Computed values

We ran r2SCAN + transition-state theory on one F atom replacing one O atom in amorphous In-Zn oxide (In:Zn atomic ratio 1:3) (averaged over sites) (remark: a learned potential made the glass; not checked against measurements; a lower hop is often missed; one hop doesn't show how mobile it is) and found that its log₁₀ of the minimum-barrier F site-to-site hop rate (per s), charge +1, at 100 °C is -8.2, its log₁₀ of the minimum-barrier F site-to-site hop rate (per s), charge +1, at 250 °C is -2.1 and its log₁₀ of the minimum-barrier F site-to-site hop rate (per s), charge +1, at 400 °C is 1.2.